Calculated properties

We ran hybrid DFT (HSE06) on CsLu3O5 (Pmmm) and found that its calculated lowest direct bandgap is 5.58 eV.

We ran r²SCAN+rVV10 on Gd(OH)3 (gadolinium trihydroxide) (Cmc21) and found that its calculated lowest direct bandgap is 5.07 eV.

We ran hybrid DFT (HSE06) on SrCeN2 (R-3m) and found that its calculated lowest direct bandgap is 0.85 eV.

When LiVO2F2 (P21/c) is calculated with DFT (r2SCAN), the calculated lowest direct bandgap is 2.71 eV.

When Rb2LiAlF6 (P4/mmm) is calculated with r²SCAN0, the calculated lowest direct bandgap is 10.62 eV, the mass per unit volume is 3.93 g/cm³ and the ΔE vs. competing phases is 54 meV per atom.

We ran DFT (r2SCAN) on CuP2O6 (C2/c) and found that its calculated lowest direct bandgap is 2.22 eV.

We ran hybrid DFT (HSE06) on B14Se5 (P1) and found that its calculated lowest direct bandgap is 1.04 eV.

When K2NaMoF6 (Fm-3m) is calculated with hybrid DFT (HSE06), the calculated lowest direct bandgap is 4.41 eV.

When K2La2O2Br5 (I4/mmm) is calculated with hybrid DFT (HSE06), the calculated lowest direct bandgap is 2.39 eV.

When Sr6Lu17AgO32 (Pm) is calculated with hybrid DFT (HSE06), the calculated lowest direct bandgap is 4.63 eV, the mass per unit volume is 8.85 g/cm³ and the ΔE vs. competing phases is 33 meV per atom.

When MnInOsO6 (P-421m) is calculated with DFT (r2SCAN), the calculated lowest direct bandgap is 0.24 eV.

We ran LAK on KBaP (P63/mmc) and found that its calculated lowest direct bandgap is 1.49 eV.

When CoAl3O6 (R3) is calculated with r²SCAN+U, the calculated lowest direct bandgap is 3.04 eV.

Experimentally, CaCl2 (Pnnm) has a band gap of 10.5 eV (single crystal, XPS and quantum yield). We ran hybrid DFT (HSE06) on CaCl2 (calcium dichloride) (R-3m) and found that its calculated lowest direct bandgap is 6.90 eV.

When CsK2Ag3P2 (R-3m) is calculated with hybrid DFT (HSE06), the calculated lowest direct bandgap is 1.72 eV.

We ran hybrid DFT (HSE06) on KBi2CuS4 (Cmc21) and found that its calculated lowest direct bandgap is 1.41 eV.